First-principles data

Q: What does MACE-MPA-0 (machine-learned potential) give for Cr3Mo4TiN8 (P3m1) (at p = 2 GPa)?
A: The volume is 9 Å³ per atom.